Simulation summary

[rev-vdW-DF2] 6-layer MoS₂ in the AbA/BcB/AbA/BcB/CaC/BcB stacking order, anion positions in capital letters, lowest atomic plane first (remark: not checked against measurements): V_2 − V_1 (mean electrostatic potential at each layer's atoms, layers numbered from the bottom) = -51.5 mV, V_3 − V_2 (mean electrostatic potential at each layer's atoms, layers numbered from the bottom) = 60.6 mV, V_4 − V_3 (mean electrostatic potential at each layer's atoms, layers numbered from the bottom) = -62.3 mV, V_5 − V_4 (mean electrostatic potential at each layer's atoms, layers numbered from the bottom) = -61.7 mV, V_6 − V_5 (mean electrostatic potential at each layer's atoms, layers numbered from the bottom) = 51.4 mV